IrAl in Pm-3m, vacancy-mediated Bi diffusion, replacing iridium, with an iridium-site vacancy as its partner
functional: r²SCAN
Bader charge of Bi (at the transition state): -0.13 e
magnetic moment of Bi (at the transition state): 0 μB
relaxation volume (at the transition state): 19.7 Å³
shortest Bi-Al distance (at the transition state): 2.72 Å
shortest Bi-Ir distance (at the transition state): 2.74 Å

hafnium silicate (HfSiO₄) in I4₁/amd, Bi_Hf defect, charge +1, atom: Bi with 8 O at 2.14 to 2.28 Å, part of the defect
functional: r²SCAN
Bader charge of Bi (ground state): 2.71 e